First-principles data

Crystal & Space group & System & Method & Remark & Density of states within about 0.4 eV of the Fermi level [states/eV per atom] \\
\hline
Ge3C2 & Imm2 & neutral H interstitial, 30-atom cell & DFT (PBEsol) & doubtful: it relaxed to a cell whose proportions differ from the given one's by over 8% & 0.065 \\
cubic Sc4Ir7Ge6 & Im-3m & Ag_Ir (6-fold site), 14.3% Ag & SCAN & - & 0.381 \\
Cu2I3 & Cc & - & OFR2 & - & 0.913 \\
TaNbMo6 & P4/mmm & - & DFT-LDA & - & 0.535 \\
tetragonal Ir3Zn & I4/mmm & Ga_Zn, 1 in 8 & SOGGA & - & 0.613 \\
monoclinic Pd3NiSi4 & Pm & V_Si[0] (site 3 of 4), 32-atom cell & r2SCAN meta-GGA & - & 0.242 \\
Hf4ZnN2 & P21/m & - & HSE06 hybrid DFT & - & 0.244 \\
monoclinic PtTa2S6 & C2/m & Se_S (site 2 of 3), 1 in 18 & BEEF-vdW & - & 0.122 \\